| crystal | symmetry | case | theory | remark | result |
|---|---|---|---|---|---|
| MoP (molybdenum phosphide) | P-6m2 | freestanding (11-20) thin film (t = 0.65 nm), 4 layers of atoms, upper face decorated with ordered oxygen adatoms at an areal density of 5.6 nm⁻² | RPBE on rescaled r2SCAN geometries | a lower magnetic state may have been missed; functionals differ widely on its moments | largest atomic magnetic moment 0.14 μB; lowest atomic magnetic moment (negative if opposed to the largest) -0.01 μB; net sum of the atomic magnetic moments (per 9-atom cell) 0.18 μB |
| Ti (titanium) | P63/mmc | freestanding (10-10) thin film (t = 1.27 nm), 10 atomic layers thick, outermost Ti layer on each side 0.85 Å from the subsurface layer before relaxation | r²SCAN | magnetic here, unlike the bulk, perhaps spuriously; functionals differ widely on its moments | largest atomic magnetic moment 1.06 μB; lowest atomic magnetic moment (negative if opposed to the largest) -0.21 μB; net sum of the atomic magnetic moments (per 10-atom cell) 2.36 μB |
| Bi2O2Se (bismuth oxyselenide) | I4/mmm | mode I cleavage on (001), anti-ThCr2Si2-type structure, cut between atomic planes 1.81 Å apart, with Se outermost on one side and Bi on the other | r²SCAN | may depend on the slab's thickness | largest atomic magnetic moment (rigidly separated, far apart) 0.52 μB |
| Os2Al3 intermetallic | I4/mmm | free-standing [100] NW (diameter 0.75 nm), 10-atom Al6Os4 repeat unit | r²SCAN | magnetic here, unlike the bulk, perhaps spuriously; functionals differ widely on its moments; another spin state competes; another spin state is nearly tied, and may conduct very differently | largest atomic magnetic moment 1.12 μB; lowest atomic magnetic moment (negative if opposed to the largest) -0.13 μB; net sum of the atomic magnetic moments (per 10-atom cell) 1.97 μB |
| Nb3Al (triniobium aluminide) | Pm-3n | free-standing [110] NW (diameter 0.46 nm), 7-atom Al2Nb5 repeat unit | r²SCAN | magnetic here, unlike the bulk, perhaps spuriously | largest atomic magnetic moment 1.81 μB; lowest atomic magnetic moment (negative if opposed to the largest) -0.23 μB; net sum of the atomic magnetic moments (per 7-atom cell) 2.11 μB |
| NbAs (niobium arsenide) | I41md | freestanding (001) thin film (t = 2.95 nm), asymmetric slab of 20 atomic layers, Nb-terminated top surface | RPBE on rescaled r2SCAN geometries | - | largest atomic magnetic moment 1.03 μB; lowest atomic magnetic moment (negative if opposed to the largest) -0.03 μB; net sum of the atomic magnetic moments (per 20-atom cell) 1.05 μB |
| Mo (molybdenum) | Im-3m | cleavage fracture on a (100) plane decorated with Zr_Mo substitutional defects, Zr areal density 2.52 nm⁻², i.e. 1 per 4 in-plane primitive cells, uncharged cell, interlayer spacing 1.58 Å at the cut | r²SCAN | r2SCAN probably overstates the clean faces' magnetism | largest atomic magnetic moment (at a rigid opening of 2.2 Å) 0.87 μB; largest atomic magnetic moment (rigidly separated, far apart) 1.08 μB |
| OsAl intermetallic | Pm-3m | freestanding (110) thin film (t = 0.21 nm), thickness of 1 atomic plane | PBEsol on rescaled r2SCAN geometries | the relaxation wasn't fully converged | largest atomic magnetic moment 1.16 μB; lowest atomic magnetic moment (negative if opposed to the largest) -0.02 μB; net sum of the atomic magnetic moments (per 2-atom cell) 1.14 μB |
| NbSi2 (niobium disilicide) | P6222 | free-standing [2-1-10] NW (diameter 0.59 nm), 9-atom Nb3Si6 repeat unit | r²SCAN | partly reconstructed from the ideal cut; magnetic here, unlike the bulk, perhaps spuriously; functionals differ widely on its moments; another spin state competes | largest atomic magnetic moment 0.15 μB; lowest atomic magnetic moment (negative if opposed to the largest) -0.04 μB; net sum of the atomic magnetic moments (per 9-atom cell) 0.26 μB |
| WC (tungsten carbide) | P-6m2 | free-standing [10-10] NW (diameter 1.49 nm), 84-atom W42C42 repeat unit | RPBE on rescaled r2SCAN geometries | functionals differ widely on its moments | largest atomic magnetic moment 0.09 μB; lowest atomic magnetic moment (negative if opposed to the largest) 0.00 μB; net sum of the atomic magnetic moments (per 84-atom cell) 0.22 μB |
| CoSi (cobalt monosilicide) | P213 | freestanding (100) thin film (t = 1.1 nm), 20-atomic-layer slab, both surfaces Co/Si-terminated and cut 0.87 Å above the next Co/Si layer, ordered Cl adlayer on the top surface at 5.2 atoms/nm² | RPBE on rescaled r2SCAN geometries | functionals differ widely on its moments | largest atomic magnetic moment 0.17 μB; lowest atomic magnetic moment (negative if opposed to the largest) -0.13 μB; net sum of the atomic magnetic moments (per 21-atom cell) 0.27 μB |